Computed values

tetragonal Sr4AuN (I4_1/a, no. 88); r2SCAN; minimum strontium–nitrogen bond distance d_min 2.42 Å; minimum strontium–gold bond distance d_min 3.31 Å
tetragonal CaCu3Ga4 (P4/mmm, no. 123); r2SCAN; nearest-neighbour spacing d(Cu–Cu) 2.42 Å; minimum copper–gallium bond distance d_min 2.48 Å; minimum calcium–copper bond distance d_min 3.13 Å
orthorhombic Rb2LiMnBr5 (Cmc2_1, no. 36); r2SCAN+U+rVV10; minimum lithium–bromine bond distance d_min 2.42 Å; minimum manganese–bromine bond distance d_min 2.60 Å; minimum rubidium–bromine bond distance d_min 3.31 Å
SrPbF4 (P4/mmm); r2SCAN; minimum strontium–fluorine bond distance d_min 2.52 Å; minimum lead–fluorine bond distance d_min 2.56 Å